CsRb2LuTe3 (C2/m), (001) surface by DFT (r2SCAN) => surface energy per unit area 0.2 J/m²
AlI3Cl4(210) surface (Pmn2_1, no. 31) by r2SCAN+rVV10 (remark: perhaps lowered by a distortion) => surface energy per unit area 0.1 J/m²